Tb2Ru2O7 (terbium ruthenate) (Fd-3m), neutral oxygen vacancy defect, 48f position, fractional coordinates 0.41, 0.12, 0.12, oxygen-rich environment; r²SCAN; unrelaxed formation energy 4.69 eV; change of net moment without 4f moments 0.0 μB
chalcopyrite BeSnAs2 (I-42d), arsenic-on-tin antisite defect; r²SCAN with HSE06 band edges; unpaired electrons (charge +1) 0.00; unpaired electrons (charge 0) 1; unpaired electrons (charge -1) 0.00
TaxNb1−xON (x = 0.75) (P21/c), random solid solution; r²SCAN; mixing energy 0.1 meV/atom; interaction parameter 0.001 eV per shared site; density 9.79 g/cm³; volume above Vegard's law 0.0 %
C10H12CdN4O4 (P-1), fluorine on the oxygen site, on the 2i (0.13, 0.29, 0.89) site; r²SCAN+rVV10 with HSE06 band edges; transition level above valence band (+1/0) 3.08 eV; transition level below conduction band (+1/0) 1.85 eV; transition level above valence band (0/-1) 3.19 eV; transition level below conduction band (0/-1) 1.75 eV
CaTe2O5 (P21/c), (010) face, terminated by O (out of TeO) over Ca, Te, Te (out of TeO) and O, from the bulk band edges; HSE; electron affinity 2.01 eV
low-temperature monoclinic barium bismuthate (P21/c), (001) face, terminated by 2 O over 2 Bi; r²SCAN; work function 4.57 eV
Heusler Ni2MnSb; r²SCAN; formation energy -0.19 eV per atom
YCoGa5 (P4/mmm), (101) face, terminated by Ga over Ga and CoGa; r²SCAN; work function 4.53 eV
Bi3Al5O12 (Ia-3d), nitrogen on the oxygen site; r²SCAN with HSE06 band edges (remark: further charges may be stable); unpaired electrons (charge 0) 1; unpaired electrons (charge -1) 0.00
ordered ZnSnAs0.5P1.5 (C2), (100) face, terminated by half a layer of P over ZnSn, from the bulk band edges; HSE; ionization potential 5.54 eV
TbCo4B4 (P42/nmc), (101) face, terminated by half a layer of Tb2B2 over Co; r²SCAN (remark: 4f moments left out); moment within spheres of topmost atoms (Co) 0.44 μB
Ba2InTaO6 (Fm-3m), interstitial H, in the growth that favours it most; r²SCAN with HSE06 band edges (remark: further charges may be stable); formation energy with Fermi level in mid gap 1.55 eV